First-principles data

Task: estimate the HSE06 result for a tungsten dopant on a gallium site (W_Ga) in monoclinic gallium sesquioxide (octahedral Ga site, charge state +2, 1 unpaired electron).
Answer: distance from W to O (the nearest O) 1.91 Å, stretching force constant between W and O (the nearest O) 12.3 eV/Å², distance from W to O (the 2nd to 3rd nearest O) 1.93 Å, stretching force constant between W and O (the 2nd to 3rd nearest O) 14.8 eV/Å², distance from W to O (the 4th nearest O) 1.94 Å and stretching force constant between W and O (the 4th nearest O) 10.4 eV/Å²